Ni3Au3Te8 (space group R-3m), Cu substituting for Au (6-fold site), 1 in 6 / r2SCAN / DOS near E_F (about ±0.4 eV): 0.615 states/eV per atom
SnSi5C2Ge4 (space group P3m1), V_Ge⁰ center (site 2 of 4), cell size N_atoms = 36 / r2SCAN+SOC / DOS near E_F (about ±0.4 eV): 0.156 states/eV per atom
dinickel boride (Ni2B) (space group I4/mcm), Ta_Ni center, 1/16 substitution / r2SCAN / DOS near E_F (about ±0.4 eV): 0.501 states/eV per atom
RhPt2Zn4 (space group I4/mmm), neutral Rh-on-Zn antisite, 28-atom cell / LDA / DOS near E_F (about ±0.4 eV): 0.376 states/eV per atom
Au4In5Sn3 (space group Cm) / EV93 / DOS near E_F (about ±0.4 eV): 0.339 states/eV per atom
TaHfC2 (space group R-3m), H_i⁰ center, cell size N_atoms = 28 / r2SCAN / DOS near E_F (about ±0.4 eV): 0.252 states/eV per atom
manganese diantimonide (MnSb2) (space group Pa-3) / PBEsol / DOS near E_F (about ±0.4 eV): 0.579 states/eV per atom / spin polarization near the Fermi level: -41.38 % / polycrystalline shear modulus in the Voigt-Reuss-Hill approximation: 26.79 GPa / E_Hill: 71.30 GPa / C11: 119.0 GPa / C12: 45.97 GPa
InHf3N2 (space group P63/mmc) / r2SCAN / DOS near E_F (about ±0.4 eV): 0.412 states/eV per atom
La2Pd3AlSi4 (space group P-4m2), neutral Si vacancy (site 1 of 3), 40-atom cell / PBEsol / DOS near E_F (about ±0.4 eV): 0.382 states/eV per atom
Ta2HfN (space group P4/nmm), Zr_Hf center, 1/8 substitution / BEEF-vdW / DOS near E_F (about ±0.4 eV): 0.682 states/eV per atom
AuIrNb6 (space group Pm-3) / HSE06 / DOS near E_F (about ±0.4 eV): 0.699 states/eV per atom / polycrystalline shear modulus in the Voigt-Reuss-Hill approximation: 99.25 GPa / E_Hill: 259.1 GPa / C11: 428.5 GPa / C12: 118.5 GPa / C44: 73.05 GPa
UO2 (space group Fm-3m), neutral U vacancy, 24-atom cell / PBEsol (remark: doubtful) / DOS near E_F (about ±0.4 eV): 1.288 states/eV per atom / spin polarization near the Fermi level: 88.04 %
AlIn5As3Sb3 (space group Amm2), S_As center (next to 6 In), 1/12 substitution / PBEsol / DOS near E_F (about ±0.4 eV): 0.370 states/eV per atom
Al8Fe5 (space group I-43m) / BEEF-vdW / DOS near E_F (about ±0.4 eV): 0.527 states/eV per atom / spin polarization near the Fermi level: -52.88 % / largest atomic spin magnetic moment: 1.901 Bohr magnetons
Mo5Ti5Ge3Si3 (space group Cm), Hf_Ti center (next to 2 Ge, 2 Mo, 3 Si and 4 Ti), 1/10 substitution / N12 / DOS near E_F (about ±0.4 eV): 0.609 states/eV per atom
AgAu4Pt (space group Cmmm) / r2SCAN+SOC / DOS near E_F (about ±0.4 eV): 0.308 states/eV per atom
HfPt6Cu (space group P4/mmm), Zn substituting for Cu, 1 in 4 / r2SCAN / DOS near E_F (about ±0.4 eV): 0.716 states/eV per atom
Al2InP2Sb (space group P3m1), Si_P center (next to 3 Al and 1 In), 12.5% Si doping / HSE06 / DOS near E_F (about ±0.4 eV): 0.077 states/eV per atom
Ba2PtSi (space group Amm2) / HSE06 / DOS near E_F (about ±0.4 eV): 0.453 states/eV per atom
AlTiN2 (space group I-42d), Ti_Al⁰ center, cell size N_atoms = 32 / r2SCAN / DOS near E_F (about ±0.4 eV): 0.415 states/eV per atom
NiPt4Sr2Ge3 (space group P-4m2) / PBEsol / DOS near E_F (about ±0.4 eV): 0.705 states/eV per atom
BiSn2Ba5 (space group I4/mcm) / HSE06 / DOS near E_F (about ±0.4 eV): 0.372 states/eV per atom
WTa (space group P4/nmm), Pb_Ta center, 1/16 substitution / r2SCAN+SOC / DOS near E_F (about ±0.4 eV): 0.680 states/eV per atom
Sn2Al3RuSc3 (space group P-62m), Lu_Sc center, 1/9 substitution / r2SCAN / DOS near E_F (about ±0.4 eV): 0.284 states/eV per atom